tetragonal Al2NiPt [I-4m2]; hybrid DFT (HSE06); bulk modulus B: 185 GPa